DFT results

Q: What does transition-state theory on ωB97M-V//r2SCAN+rVV10 give for (cyclopentadienyl)tris(dimethylamido)hafnium adsorbed on a full inhibitor layer of acetic acid (bound by AcOH + OH* → C2H3O2* + H2O; 3.4 per nm²), less one molecule per cell, on amorphous SiO2 surface with an OH density of 4.1 nm⁻² (slab cell with a surface area of 1.45 nm²) (remark: not checked against measurements; one patch of a glass that a learned potential made; the slab has a lower form; with estimated vibrations)?
A: The Arrhenius activation energy of molecular desorption (250 °C) is 0.91 eV, the log10 of the rate constant of molecular desorption in s⁻¹ (150 °C) is 8.3, the log10 of the rate constant of molecular desorption in s⁻¹ (250 °C) is 10.4 and the log10 of the rate constant of molecular desorption in s⁻¹ (350 °C) is 11.8.

Q: What does transition-state theory on rev-vdW-DF2//r2SCAN+rVV10 give for Hf(NO3)4 adsorbed on a full inhibitor layer of acetic acid (bound by AcOH + NH2* → C2H3O2* + NH3; 4.3 per nm²), less one molecule per cell, on a-Si3N4 surface bearing 4.3 NH2 groups and 4.3 NH groups per nm² (slab cell with a surface area of 1.16 nm²) (remark: not checked against measurements; one patch of a glass that a learned potential made; the slab has a lower form; with estimated vibrations)?
A: The Arrhenius activation energy of molecular desorption (250 °C) is 1.04 eV, the log10 of the rate constant of molecular desorption in s⁻¹ (150 °C) is 8.0, the log10 of the rate constant of molecular desorption in s⁻¹ (250 °C) is 10.4 and the log10 of the rate constant of molecular desorption in s⁻¹ (350 °C) is 12.0.

Task: estimate the transition-state theory on rev-vdW-DF2//r2SCAN+rVV10 result for HfCl4 adsorbed on a full inhibitor layer of 1,3-dimethylimidazol-2-ylidene (bound by IMe → C5H7N2* + ½ H2; 3.4 per nm²), less one molecule per cell, on bare W(110) (1.48 nm² cell) (remark: not checked against measurements; a better pose may have been missed; with estimated vibrations).
Answer: Arrhenius activation energy of molecular desorption (250 °C) 0.47 eV, log10 of the rate constant of molecular desorption in s⁻¹ (150 °C) 10.9, log10 of the rate constant of molecular desorption in s⁻¹ (250 °C) 12.0 and log10 of the rate constant of molecular desorption in s⁻¹ (350 °C) 12.7